Calculations on layered Li2MnO3 with r2SCAN + SOC yield a Mn orbital magnetic moment (spin quantization axis along b) of -0.013 μ_B and a m_orb(Mn) for M ∥ [1 0 −0.02] of -0.013 μ_B. With r²SCAN, we obtain for Sc6GaAs2 [No. 189] a quadratic spin-wave dispersion coefficient of 585 meV Å² and an exchange stiffness A of 7.6 pJ/m.